First-principles data

| formula | case | theory | remark | result |
|---|---|---|---|---|
| SiSiSi(a) → Si₂(a) + Si(a) on the Ir(211) facet | - | r2SCAN+rVV10//rev-vdW-DF2 | the same calculation in rev-vdW-DF2 missed its lab check; an adsorbate's atoms are at most weakly bonded to each other; the barrier may be too low, as DFT didn't follow the whole path | activation barrier from the adsorbed reactant 0.66 eV |
| reaction Ir(acac)* → Ir* + acac* on Al/Ir-terminated IrAl(110) | acac: acetylacetonate | optB88-vdW//rev-vdW-DF2 | the same calculation in rev-vdW-DF2 missed its lab check; the saddle is mainly another motion than the bond's breaking | activation barrier from the adsorbed reactant 1.03 eV |
| reaction Ti(N(CH3)2)2* → Ti(CH3NCH2)(N(CH3)2)* + H* on Al-terminated γ-TiAl(110) | - | rev-vdW-DF2 | this method missed its lab check; the barrier may be too low, as DFT didn't follow the whole path | activation barrier from the adsorbed reactant 0.52 eV |
| CH₃N(CH₃)CH₂C(CH₂)O(a) → CH₃N(CH₃)CHC(CH₂)O(a) + H(a) on the Cu(111) facet | - | optB88-vdW//rev-vdW-DF2 | the same calculation in rev-vdW-DF2 missed its lab check | activation barrier from the adsorbed reactant 0.92 eV |
| the reaction AlHF2* → AlHF* + F* on Al/Ni-terminated NiAl(110) | - | r2SCAN+rVV10//rev-vdW-DF2 | the same calculation in rev-vdW-DF2 missed its lab check | activation barrier from the adsorbed reactant 1.06 eV; energy of the transition state relative to the gas-phase reactant -1.27 eV |
| reaction MoO(EtCp)* → Mo(EtCp)* + O* on Mo(110) | - | r2SCAN+rVV10//rev-vdW-DF2 | the same calculation in rev-vdW-DF2 missed its lab check | activation barrier from the adsorbed reactant 0.84 eV |
| SiFCH₃(a) → SiCH₃(a) + F(a) on the W(110) facet | - | r2SCAN+rVV10//rev-vdW-DF2 | the same calculation in rev-vdW-DF2 missed its lab check | activation barrier from the adsorbed reactant 0.08 eV |
| C₂H₆(ads) → 2 CH₃(ads) on NbSi₂(101̄2) with Si termination | - | r2SCAN+rVV10//rev-vdW-DF2 | the same calculation in rev-vdW-DF2 missed its lab check | activation barrier from the adsorbed reactant 2.20 eV; energy of the transition state relative to the gas-phase reactant 1.98 eV |
| decomposition of chemisorbed or physisorbed C₂H₅ to surface-bound CH₃CH and H on Co/Si-terminated CoSi₂(110) | - | r2SCAN+rVV10//rev-vdW-DF2 | the same calculation in rev-vdW-DF2 missed its lab check | activation barrier from the adsorbed reactant 0.40 eV |
| SiHCH₃* decomposition to CH₃* + SiH* on an Si-terminated PtSi(011) slab with axes labelled so that b < a < c | - | optB88-vdW//rev-vdW-DF2 | the same calculation in rev-vdW-DF2 missed its lab check; a stray imaginary mode, so a lower structure may lie near | activation barrier from the adsorbed reactant 1.11 eV |
| the reaction CH2C* → CHC* + H* on Al-terminated Al3Ta(110) | - | r2SCAN+rVV10//rev-vdW-DF2 | the same calculation in rev-vdW-DF2 missed its lab check | activation barrier from the adsorbed reactant 1.34 eV |
| the reaction SiClI3* → SiI3* + Cl* on Si-terminated NiSi2(111) | - | r2SCAN+rVV10//rev-vdW-DF2 | the same calculation in rev-vdW-DF2 missed its lab check; a lower path, on which other bonds change too, may exist | activation barrier from the adsorbed reactant 0.98 eV; energy of the transition state relative to the gas-phase reactant 0.28 eV |
| AlH₂(CH₃CH(CH₃)O)* → AlH₂* + CH₃CH(CH₃)O* on the Al-terminated Al₃Ti(110) surface | - | rev-vdW-DF2 | this method missed its lab check | activation barrier from the adsorbed reactant 0.45 eV; energy of the transition state relative to the gas-phase reactant -1.94 eV |
| cyclo[C(CF₃)CHC(CF₃)OSiHO]_ads → cyclo[C(CF₃)CHC(CF₃)OSiO]_ads + H_ads at the rhodium (111) surface | - | RPBE//rev-vdW-DF2 | - | activation barrier from the adsorbed reactant 0.06 eV |
| H loss from adsorbed MoO(NH₃) to give MoO(NH₂)* and H* on β-Mo₂N(001) with Mo/N termination | - | RPBE//rev-vdW-DF2 | - | activation barrier from the adsorbed reactant 0.64 eV |
| splitting of COOH* into CO* + OH* on the mixed nickel/silicon-terminated NiSi(111) surface | - | r2SCAN+rVV10//rev-vdW-DF2 | the same calculation in rev-vdW-DF2 missed its lab check | activation barrier from the adsorbed reactant 0.69 eV |
| CH₃CNCH₃_ads → CH₃NCCH₂_ads + H_ads on aluminum-terminated RuAl(100) | - | RPBE//rev-vdW-DF2 | - | activation barrier from the adsorbed reactant 1.54 eV |
| the reaction Ru(tmm)(CO)3* → Ru(CH2C(CH)CH2)(CO)3* + H* on Ru(0001) precovered with 7.5 NH per nm² | 1.59 nm² cell, tmm: trimethylenemethane | rev-vdW-DF2 | this method missed its lab check on clean surfaces' barriers | activation barrier from the adsorbed reactant 0.42 eV; energy of the transition state relative to the gas-phase reactant -2.23 eV; energy of the transition state less that on the clean surface, both relative to the gas 0.80 eV |
| decomposition of chemisorbed or physisorbed CHNH to surface-bound HCN and H on N/Ti-terminated TiN(100) | - | rev-vdW-DF2 | this method missed its lab check | activation barrier from the adsorbed reactant 1.56 eV |
| CHCHCH* → C₂H₂* + CH* reaction on silicon-terminated MnP-type RhSi(011) (axes b < a < c) | - | r2SCAN+rVV10//rev-vdW-DF2 | the same calculation in rev-vdW-DF2 missed its lab check | activation barrier from the adsorbed reactant 2.20 eV |
| elementary step *Al(acac)(CH3)2 → *Al(CH3)2 + *acac on RhAl(110) (Al/Rh-terminated) | acac: acetylacetonate | RPBE//rev-vdW-DF2 | only an estimate, as no saddle converged; the reactant is unbound in this method, so this means little | activation barrier from the adsorbed reactant 0.75 eV |
| reaction CH3NCH* → CH3N* + CH* on Mo/Si-terminated tetragonal MoSi2(110) | - | optB88-vdW//rev-vdW-DF2 | the same calculation in rev-vdW-DF2 missed its lab check | activation barrier from the adsorbed reactant 1.22 eV |
| reaction TaCp(CO)* → Ta(Cp)* + CO* on N-terminated ε-TaN(10-11) | - | rev-vdW-DF2 | this method missed its lab check; an earlier saddle may be higher | activation barrier from the adsorbed reactant 1.40 eV |
| the reaction CHOH* → CH* + OH* on Al-terminated θ-CuAl2(001) | - | optB88-vdW//rev-vdW-DF2 | the same calculation in rev-vdW-DF2 missed its lab check | activation barrier from the adsorbed reactant 0.27 eV |